vdW-DF-cx run on YFe2B2 [I4/mmm], (100)-oriented surface, 5.4 Å thick (remark: doubtful: it includes the strain energy of another functional's geometry) finished: surface energy = 3.07 J/m²
DFT (PBEsol) run on PdAg2 [Immm], (001)-oriented surface, 8.6 Å thick (remark: doubtful: it includes the strain energy of another functional's geometry) finished: surface energy = 1.29 J/m²